## Hf(cyclo[C(CH2)CHCHCHCH]) adsorbed on Si-terminated HfSi(210) (axes b < c < a)
rev-vdW-DF2 results
minimum bond length from adsorbed-species hafnium to surface silicon: 2.57 Å
shortest bond from adsorbate Hf to surface Hf: 3.11 Å
minimum bond length from adsorbed-species carbon to surface hafnium: 2.56 Å
d_max(Hf-C) within the adsorbate: 2.60 Å
largest C-C bond length inside the adsorbate: 1.47 Å

## wurtzite-type AlN with lutetium substituted on 33.3% of the cation sites, fully relaxed, single Al32Lu16N48 SQS
r2SCAN+rVV10 results
crystal density: 6.181 g/cm³
effective polar phonon frequency (⊥ c): 582 cm-1
effective polar phonon frequency (∥ c): 484 cm-1

## gas-phase dissociative electron attachment e⁻ + ZnEt(OiPr) → Zn(OiPr) + C2H5⁻
B2GP-PLYP-D3(BJ)//ωB97X-D3(BJ) results
remark: not checked against measurements
0 K thermochemical threshold energy: 3.23 eV

## pair of neutral Zn and As atoms in vacuum, best candidate found for the electronic ground state
scalar-relativistic r2SCAN results
energy of the next electron configuration found above the lowest at 1.8 Å separation: 0.83 eV
energy of the next electron configuration found above the lowest at 2 Å separation: 0.29 eV
energy of the next electron configuration found above the lowest at 2.2 Å separation: 0.15 eV
energy of the next electron configuration found above the lowest at 2.4 Å separation: 0.51 eV